First-principles data

Crystal & Symmetry & System & Theory & Result \\
\hline
orthorhombic TaIr (100) surface & Pmma & 6.9 Å film & r2SCAN & density of states within about 0.2 eV of the Fermi level 1.096 states/eV per atom \\
rhombohedral TiPd4Al3 (11-20) surface & R-3m & 6.5 Å film & PBEsol & density of states within about 0.2 eV of the Fermi level 0.550 states/eV per atom \\
orthorhombic uranium trioxide (100) surface & P212121 & 7.8 Å film & HSE06 & ionization potential 8.1 eV \\
tetragonal AuAl (101) surface & I4/mcm & 10.5 Å film & HSE03+SOC & density of states within about 0.2 eV of the Fermi level 0.303 states/eV per atom \\